Calculated properties

formula, symmetry, theory, result
Mg14SiBi, "Amm2, orthorhombic", DFT (r2SCAN), N(EF) with SOC 0.35 per eV per atom
Cu4Pd3Sc2, "C2/m, monoclinic", DFT (r2SCAN), avg. Im ε_inter for λ from 800 to 2500 nm 30
GeV2I6, "C2/m, monoclinic", r²SCAN+U+rVV10, average net Bader charge per Ge atom 0.75 e; average net Bader charge per V atom 1.22 e; average net Bader charge per I atom -0.53 e
Al5Y, "P6_322, hexagonal", DFT (r2SCAN), real part ε1 of the complex permittivity for 633 nm light -22; imaginary part of the dielectric function at 633 nm 35
Pu3O5N, "C2/c, monoclinic", r²SCAN+U, minimum plutonium–nitrogen bond distance d_min 2.21 angstrom; minimum plutonium–oxygen bond distance d_min 2.29 angstrom
MoNi6Pd, P4/mmm, DFT (r2SCAN), elastic stiffness C11 305 GPa; elastic stiffness C12 184 GPa; elastic stiffness C13 180 GPa; elastic stiffness C33 304 GPa; elastic stiffness C44 123 GPa; elastic stiffness C66 134 GPa
SrB2H6, "R3m, rhombohedral", hybrid DFT (HSE06), calculated bandgap energy 5.6 eV
AuYbSb, "P6_3mc, hexagonal", DFT (r2SCAN), absorptive part of the interband relative permittivity at 3 eV 23; absorptive part of the interband relative permittivity at 5 eV 8.0
Na2ZrGeO5, P21/c, DFT (r2SCAN), zirconium 4d occupation number per atom 1.8; VBM-referenced center of mass of the occupied Zr 4d partial DOS -2.96 eV; germanium 4s occupation number per atom 0.5; VBM-referenced center of mass of the occupied Ge 4s partial DOS -6.85 eV; germanium 4p occupation number per atom 1.0; VBM-referenced center of mass of the occupied Ge 4p partial DOS -3.97 eV
Ta3Te2Se4, "P3m1, trigonal", r²SCAN+rVV10, N(EF) with SOC 0.63 per eV per atom
ZnIn2Te2S2, C2, r²SCAN+rVV10, Zn-site Vzz -1.69 ×10²¹ V/m²; zinc electric field gradient (EFG) asymmetry parameter 0.48; magnitude of e²qQ/h at the Zn site 5.00 MHz; highest zero-field quadrupole resonance frequency of the Zn nuclei 1.44 MHz; Te-site Vzz -27.7 ×10²¹ V/m²; tellurium electric field gradient (EFG) asymmetry parameter 0.46
CuK2Rb3As2, "R-3m, rhombohedral", hybrid DFT (HSE06), calculated minimum vertical gap between the valence and conduction bands 1.72 eV; calculated band gap in the presence of spin-orbit coupling 1.43 eV
ZnBa2Si3, "Fmmm, orthorhombic", DFT (r2SCAN), worst-axis resistivity scaling figure of merit ρ0 × λ 77.7 ×10⁻¹⁶ Ω m²
AlGaAg2O4, "P-3m1, trigonal", DFT (r2SCAN), E(VB) − E(VB−1) 0.00 eV
Pd4Te3Br4, "P-1, triclinic", r²SCAN+rVV10, modulus of elasticity in shear 9.8 GPa; Young's modulus 25.9 GPa; Poisson's ratio σ 0.32; D_calc 6.33 g cm⁻³; bulk modulus of elasticity 22.0 GPa; AU 2.1
AlRhLa3, "C2/m, monoclinic", DFT (r2SCAN), absorptive part of the interband relative permittivity at 3 eV 14; absorptive part of the interband relative permittivity at 5 eV 7.3